PBEsol predicts that a neutral Ga vacancy in BaSrGa4O8 (space group P-31m) (42-atom cell) has a total magnetic moment per cell of 3 μB and a largest local magnetic moment (spin contribution) of 0.578 μB.